Calculations on the (001) surface of beta-Li3TaO4 in C2/c (ending in Li3TaO4 over Li3TaO4, from the bulk band edges) with r2SCAN yield an ionization energy of 7.0 eV.

With r2SCAN, we obtain for the La₂HfSe₅ (011) surface in Pnma (outermost layer La, subsurface Se, from the bulk band edges) an ionization energy of 4.3 eV.

With r2SCAN, we obtain for the Ge(TeO₃)₂ (001) surface in P2₁/c (outermost layer O, subsurface Te, from the bulk band edges) an ionization energy of 7.5 eV.

Calculations on the Zn₂Sn₂AsP₃ (110) surface in C2 (outermost layer half a plane of Zn, subsurface P, from the bulk band edges) with r2SCAN yield an ionization energy of 5.2 eV.

Calculations on the C₈H₁₀K₄O₁₃ (001) surface in C2 (outermost layer H, subsurface KO₂, from the bulk band edges) with HSE06 yield an ionization energy of 6.8 eV.

With r2SCAN, we obtain for the (10-10) surface of wurtzite AlP in P63mc (ending in AlP over AlP, from the bulk band edges) an ionization energy of 5.9 eV.

Calculations on the ZnFeF₄ (110) surface in Cmmm (outermost layer F, subsurface Fe, from the bulk band edges) with r2SCAN+U yield an ionization energy of 6.0 eV.

With r2SCAN, we obtain for the (001) surface of Y4TiO4Se4 in C2/m (ending in O over 2 Y, from the bulk band edges) an ionization energy of 4.9 eV.

With r2SCAN+rVV10, we obtain for the Ag₃InAl₂Se₆ (110) surface in I4̄ (outermost layer 3 Se, subsurface Ag₃In₂Al, from the bulk band edges) an ionization energy of 5.9 eV.

With r2SCAN+U, we obtain for the (010) surface of K3Co2F7 in C2 (ending in K3Co2F7 over K3Co2F7, from the bulk band edges) an ionization energy of 5.2 eV.

With HSE06, we obtain for the K₂PdSe₂ (010) surface in Immm (outermost layer Se, subsurface K₂Pd, from the bulk band edges) an ionization energy of 5.7 eV.

With r2SCAN, we obtain for the ordered FeSe₁.₅S₀.₅ (001) surface in Pm (outermost layer Se, subsurface Fe and S, from the bulk band edges) an ionization energy of 5.1 eV.

With r2SCAN+rVV10, we obtain for the Al₂Te₂Se (130) surface in Imm2 (outermost layer Al, subsurface Te, from the bulk band edges) an ionization energy of 6.5 eV.

With r2SCAN+rVV10, we obtain for the Ag₂In₂Se₃S (110) surface in C2 (outermost layer Ag, subsurface Se, Ag and Se, from the bulk band edges) an ionization energy of 5.7 eV.

With HSE06, we obtain for the (101) surface of K2AlF5 in P4/mmm (ending in 2 F over KAl, from the bulk band edges) an ionization energy of 9.7 eV.

With r2SCAN, we obtain for the Ba₃Ga₂ZrO₈ (011̄2) surface in P3̄m1 (outermost layer O (out of BaO₂), subsurface BaO and Ga, from the bulk band edges) an ionization energy of 5.5 eV.